DFT results

a-InGaZnO4 (low density, 5.24 g/cc), O atom (bonded to 1 In, 2 Ga and 1 Zn; 3.13 Å from the defect) at interstitial H (charge -1; as a hydroxyl; nearest metals Zn at 2.3 Å, Zn at 2.6 Å, In at 2.9 Å, In at 3.0 Å and In at 3.3 Å) by r²SCAN (remark: not checked against measurements; a learned potential made the glass; metals trap two of the electrons, and in HSE06 such forms are almost never as stable as charge +1; without the cell's charged background, about 0.2 eV higher per unit of positive charge; with the core hole its sign may differ) -> initial-state contribution to the O 1s binding energy shift from the average over O atoms in the defect-free film -0.14 eV, initial-state chemical shift of the O 1s XPS binding energy from the same atom's defect-free value -0.10 eV